Computed values

Within harmonic transition-state theory on rev-vdW-DF2, the reaction Mo(CH2CHCH2)(Cp)* → Mo(CH2CHCH2)* + (Cp)* on Mo(111) (remark: this method missed its lab check on barriers; DFT didn't follow the whole path) is found to have a log10 of the forward rate constant in s⁻¹ (200 °C) of 2.7, a log10 of the forward rate constant in s⁻¹ (300 °C) of 4.4, a log10 of the forward rate constant in s⁻¹ (400 °C) of 5.7 and a log10 of the backward rate constant in s⁻¹ (300 °C, per site at unit coverages) of 1.5. adsorbed AlClF$_{2}$ on Al/Rh-terminated RhAl(110) was studied in detailed balance with unit sticking on RPBE//rev-vdW-DF2 (remark: the same calculation in rev-vdW-DF2 missed its lab check on binding energies; some starts fell apart, so it may be short-lived), where its log10 of the desorption rate constant in s⁻¹ (200 °C) equals 5.1, its log10 of the desorption rate constant in s⁻¹ (300 °C) equals 7.1 and its log10 of the desorption rate constant in s⁻¹ (400 °C) equals 8.5. Within RPBE on r²SCAN+rVV10 geometries, one Mo atom on free-standing pristine monolayer 1H-WSe$_{2}$, at 6% biaxial tension (remark: not checked against measurements; may not be converged) is found to have a barrier to pass through the sheet from its deepest site of 2.90 eV. Within r²SCAN-D4/SMD//B3LYP-D4 with 12 explicit outer waters, the formation of neutral [Cu(C$_{2}$O$_{4}$)(H$_{2}$O)$_{4}$] plus H$_{2}$O and H⁺ from the [Cu(C$_{2}$HO$_{4}$)(H$_{2}$O)$_{5}$]⁺ cation in water (ligand, in any protonation state: oxalate) (remark: the same calculation in ωB97M-V/SMD missed its lab check; the method's mean absolute error on like measurements is 2.6 log units) is found to have a pKa at 25 °C of -6.2. Within transition-state theory on rev-vdW-DF2//r²SCAN+rVV10, tricarbonyl(1,3-cyclohexadiene)ruthenium adsorbed on a full inhibitor layer of ethanol (bound by EtOH → C2H5O* + ½ H2; 5.7 per nm²), less one molecule per cell, on bare ruthenium(0001) (surface cell area 1.57 nm², p = 10 Pa) (remark: not checked against measurements; it binds more strongly between the inhibitors; with estimated vibrations) is found to have a log10 of the equilibrium fractional coverage by the intact molecule, ignoring reactions (250 °C) of -9.2. Within B3LYP-D4/C-PCM with no outer waters, the aqueous [Ni(C$_{4}$H$_{2}$O$_{4}$)(H$_{2}$O)$_{5}$] complex (octahedral, triplet, ligand bound by 1 carboxyl O; ligand, in any protonation state: maleate) is found to have a O-H bond length of the most positive H of 0.971 Å, a zero-point energy of 485.0 kJ/mol and a coordination number of Ni of 6. Within transition-state theory on rev-vdW-DF2//r²SCAN+rVV10, the ligand transfer F* + AlCl(CH3)2 → CH3* + AlFCl(CH3), which hands CH3 to a top Ga atom (originally bonded to 3 F and 2 O; already with 1 CH3 in place of as many F) on fluorinated beta-Ga$_{2}$O$_{3}$(010), 11.6 F/nm² (in-plane supercell area: 1.37 nm2) (remark: r2SCAN+rVV10 missed its lab check on barriers; a higher saddle may lie on the way; a lower path may exist; the barrier may be largely the molecule's release from another site; the surface is metastable, as it has a lower form) is found to have a log10 of the rate of crossing the barrier in s⁻¹ (from the gas at 1 Torr, per free site, 350 °C) of -2.7, a log10 of the rate constant of crossing the barrier in s⁻¹ (from the adsorbed state, 150 °C) of -8.6, a log10 of the rate constant of crossing the barrier in s⁻¹ (from the adsorbed state, 250 °C) of -4.6 and a log10 of the rate constant of crossing the barrier in s⁻¹ (from the adsorbed state, 350 °C) of -2.0. Within RPBE, a single Ru adatom on Cu(111) (unreacted with the surface) (remark: the same calculation in r2SCAN+rVV10 missed its lab check) is found to have a binding energy against the free atom (positive if bound) of 2.73 eV. gaseous PbCl4 (name: lead tetrachloride) was studied in r²SCAN-D4//ωB97X-D3(BJ) (remark: not checked against measurements), where its vertical ionization energy equals 11.18 eV, its adiabatic ionization energy equals 10.81 eV, its vertical electron affinity equals 2.87 eV, its adiabatic electron affinity equals 3.94 eV and its anion vertical detachment energy equals 4.35 eV. the ($\bar{7}$ $\bar{1}$ 2)//($\bar{5}$ 3 2) asymmetric boundary (61°) in MnP-structured RhSi was studied in r²SCAN (remark: a lower structure may exist), where its excess volume per area equals 0.18 Å, its shortest Si-Si distance equals 2.49 Å, its shortest Si-Rh distance equals 2.29 Å and its shortest Rh-Rh distance equals 2.72 Å. An O atom (bonded to 4 Zn; 2.61 Å from the defect) at an O vacancy holding one H (charge -1; as H on metal; the missing O was bonded to 1 In, 1 Ga and 2 Zn; nearest metals Ga at 1.7 Å, Zn at 2.0 Å, Zn at 2.4 Å, In at 3.1 Å and Ga at 3.2 Å) in amorphous InGaZnO4 was studied in LAK on r²SCAN geometries (remark: such values missed their lab check; a learned potential made the glass; it may ionize in a larger cell; metals trap two of the electrons, and in HSE06 such forms are almost never as stable as charge +1), where its quadrupole coupling C_Q of ¹⁷O equals 2.42 MHz. the gas-phase reaction e + CFBr$_{3}$ → CFBr$_{2}$ + Br⁺ + 2e was studied in B2GP-PLYP-D3(BJ)//ωB97X-D3(BJ) (remark: this method's mean absolute error is over its lab check's limit), where its thermochemical threshold energy at 0 K equals 14.12 eV. Within PBE0-D3(BJ)/SMD//B3LYP-D4, the aqueous oxidation of the Si-H bond of Si(NH2)3-H (a cluster model of hydrogen-rich nitride or polysilazane) by peracetic acid (1 M etchant, +3 explicit H2O, multi-step oxidation) (remark: this method missed its lab check; the change with temperature is unreliable; probably overstates the barrier, as another protonated group would leave first) is found to have a log10 of the Eyring rate per bond in s⁻¹ (80 °C, 1 mol/L of etchant) of 7.5. OH⁻-mediated Si–N bond breaking in the Si(NH$_{2}$)$_{2}$(OH)-NHSiH$_{3}$ cluster model of silicon nitride in water (3 additional explicit water molecules, 1 M etchant, associative mechanism) was studied in ωB97M-V/SMD//B3LYP-D4 (remark: this method missed its lab check; ωB97M-V's Si-N barriers are far below those from measured etch rates), where its gas-phase electronic part of the Gibbs energy barrier at 25 °C equals 48.5 kJ/mol, its continuum solvation part of the Gibbs energy barrier at 25 °C equals -0.1 kJ/mol, its zero-point part of the Gibbs energy barrier at 25 °C equals -0.5 kJ/mol, its thermal enthalpy part of the Gibbs energy barrier at 25 °C equals -7.9 kJ/mol and its entropic (-TΔS) part of the Gibbs energy barrier at 25 °C equals 19.0 kJ/mol. Within r²SCAN+rVV10, t-ZrO$_{2}$:Co (P42/nmc) with 9.38% Co on the cation sublattice and 4.69% charge-compensating V_O on the O sublattice (fully relaxed Zr$_{29}$Co$_{3}$O$_{61}$ supercell, one special quasi-random structure) is found to have a density of 5.953 g/cm³ and an effective polar phonon frequency of 252 cm-1. the gas-phase reaction Sb(tBu)Cl2 → SbCl2 + tBu was studied in CCSD(T)//PBE0-D3(BJ), where its bond dissociation enthalpy at 298 K equals 230.4 kJ/mol. the gas-phase dissociative ionization e⁻ + GeCl3(dmae) → GeCl3⁺ + dmae + 2 e⁻ (dmae: 2-dimethylaminoethoxo) was studied in PBE0-D3(BJ)//ωB97X-D3(BJ) (remark: not checked against measurements), where its thermochemical threshold energy at 0 K equals 12.02 eV. Within r²SCAN-D4//PBE0-D3(BJ), the gas-phase reaction [Ge(OtBu)2]2 → 2 Ge(OtBu)2 (remark: not checked against measurements) is found to have a dissociation enthalpy at 298 K of 102.3 kJ/mol. The reaction Mo(CO)5* + H2 → Mo(CO)5(H2) (which leaves the surface) on amorphous Si3N4 with 4.3 NH2 and 4.3 NH per nm², carrying the product of Mo(CO)6 → Mo(CO)5* + CO (1.16 nm² periodic slab model) was studied in r²SCAN+rVV10 (remark: one patch of a glass that a learned potential made; the slab has a lower form), where its Mo-H distance at the transition state (a bond that the reaction forms) equals 2.56 Å, its Mo-N distance at the transition state (a bond that the reaction breaks) equals 3.15 Å, its lower bound on the transition state's imaginary frequency equals 100 cm-1 and its zero-point correction to the transition-state energy (relative to the separated reactants) equals 0.07 eV. Within r²SCAN, an O atom (bonded to 2 In and 1 Zn; to 3 In and 1 Zn without the defect; 3.83 Å from the defect) at an O vacancy holding two H (charge +2; as one H on metal and a hydroxyl; the missing O was bonded to 3 In and 1 Ga; nearest metals In at 2.2 Å, In at 2.2 Å, In at 2.3 Å, Ga at 2.4 Å and In at 3.1 Å) in amorphous indium gallium zinc oxide with an atomic ratio of In:Ga:Zn = 4:1:1 (remark: not checked against measurements; a learned potential made the glass; without the cell's charged background, about 0.2 eV higher per unit of positive charge; with the core hole its sign may differ) is found to have an initial-state O 1s binding-energy shift (relative to its element's mean in the defect-free film) of -0.07 eV and an initial-state O 1s binding-energy shift (relative to the same atom without the defect) of 0.12 eV. The (v$_{O}$–Ge$_{Zr}$) defect complex in monoclinic zirconium(IV) oxide (space group P2$_{1}$/c) (-2 charge state, on the oxygen site with 3 zirconium neighbors between 2.05 and 2.16 Å) was studied in r²SCAN (remark: such values missed their lab check), where its initial-state O 1s binding-energy shift from the perfect crystal (one atom 2.2 Å from the defect's centre) equals -0.09 eV, its initial-state O 1s binding-energy shift from the perfect crystal (one atom 2.3 Å from the defect's centre) equals -0.37 eV, its initial-state O 1s binding-energy shift from the perfect crystal (one atom 2.9 Å from the defect's centre, the 3rd highest in value of 3 sorts there) equals -0.86 eV, its initial-state O 1s binding-energy shift from the perfect crystal (one atom 2.9 Å from the defect's centre, the 2nd highest in value of 3 sorts there) equals -0.68 eV, its initial-state O 1s binding-energy shift from the perfect crystal (one atom 2.9 Å from the defect's centre, the highest in value of 3 sorts there) equals -0.15 eV and its initial-state O 1s binding-energy shift from the perfect crystal (one atom 3.0 Å from the defect's centre) equals -0.17 eV. Within r²SCAN+rVV10, one H2 molecule in SiO$_{2}$ in non-crystalline form (solute at rest in its lowest-energy site in one amorphous cell, centred 3.04 Å from the nearest atom of the solute-free host, minimum solute–host separation r(H–O) = 2.75 Å) (remark: a learned potential made the glass) is found to have a harmonic wavenumber of the guest with the glass held still (highest mode) of 4340 cm-1, a harmonic wavenumber of the guest with the glass held still (2nd highest mode) of 310 cm-1, a harmonic wavenumber of the guest with the glass held still (3rd highest mode) of 240 cm-1, a harmonic wavenumber of the guest with the glass held still (4th highest mode) of 220 cm-1 and a harmonic wavenumber of the guest with the glass held still (5th highest mode) of 120 cm-1. A surface O atom (bonded to 2 Hf, and to Hf of the adsorbate; level with the adsorbate-free surface's top heavy atom) beside the adsorbed product of the step HfCp(NMe2)3 → Hf(C5H5)(NMe2)2* + NMe2* on clean ($\bar{1}$11)-oriented monoclinic HfO$_{2}$ surface (at a coverage of 0.76/nm²) was studied in PBEsol ΔSCF on r²SCAN+rVV10 geometries (remark: its lab check passed, but had no case like this; the product may have lower forms), where its core-level O 1s binding energy (from the vacuum level of the adsorbate-free surface, calibrated to one measured line) equals 535.39 eV and its core-level O 1s binding-energy shift (relative to the substrate's own line) equals -0.26 eV. Within LDA, a single MoSe$_{2}$ layer on BcB sites between two WSe$_{2}$ layers on AbA sites (atomic planes listed from the bottom, A/B/C for anions, layers strained to share one in-plane unit cell) (remark: not checked against measurements) is found to have a valence band maximum relative to the vacuum above of -5.114 eV and a conduction band minimum relative to the vacuum above of -4.077 eV.